Simulation summary

compound, space group, system, method, remark, result
ordered Cd0.375Zn0.625S0.25Te0.75, No. 8, "neutral cadmium vacancy (V_Cd) (next to 4 Te), 32-atom simulation cell", PBEsol, -, calculated largest eigenvalue gap in the neighborhood of the Fermi level 0.374 eV; calculated electronic gap between occupied and empty levels 0.000 eV
MnCuGa(11-20) surface, No. 187, 6.1 Å thick film, r2SCAN, -, net magnetic moment μ 1.3 μB per atom
ordered Sn0.5Ge0.5Se0.5Te0.5(11-20) surface, No. 160, 8.4 Å thick film, WC, doubtful: it includes the strain energy of another functional's geometry, surface energy γ 0.3 J/m^2
CaMoO4, No. 15, "germanium on the molybdenum site (Ge_Mo), 1 out of 4", HISS, -, calculated electronic gap between occupied and empty levels 3.145 eV; net spin magnetic moment per cell 2 μ_B; maximum local spin moment 0.797 μ_B